{"formula": "UPdSb2 (uranium palladium antimonide)", "sg": "P4/nmm", "xc": "HSE12s", "theoretical energy gap [eV]": 0.00}
{"formula": "B8 BeSe", "case": "at 8 GPa", "xc": "HISS", "theoretical energy gap [eV]": 1.25, "experimental value": "BeSe (adamantine, F-43m) at ambient pressure: band gap = 4.3 eV (300 K)"}
{"formula": "intermetallic FeIr3", "sg": "Cmcm", "xc": "PBEsol", "theoretical energy gap [eV]": 0.00}
{"formula": "ZnInGaSnN4", "sg": "Aem2", "case": "Cm order with 100% unlike pairs", "xc": "CAM-B3LYP", "theoretical energy gap [eV]": 4.12}
{"formula": "CsKGe2H6", "sg": "Pm", "case": "on the lattice of RbKGe2H6", "xc": "vdW-DF3-opt2", "theoretical energy gap [eV]": 2.20}
{"formula": "intermetallic NbWMn2", "sg": "P4/mmm", "case": "P4/mmm order with 33% unlike pairs", "xc": "HSE06", "theoretical energy gap [eV]": 0.00}
{"formula": "Sb2SeS2", "case": "nanosheet, +1.5% biaxial strain in its plane", "xc": "HSE06@PBE", "theoretical energy gap [eV]": 1.50}
{"formula": "Cu4Ni2SiGeO10", "sg": "Cm", "case": "+0.75% uniaxial strain along [001]", "xc": "HSE06", "theoretical energy gap [eV]": 2.95}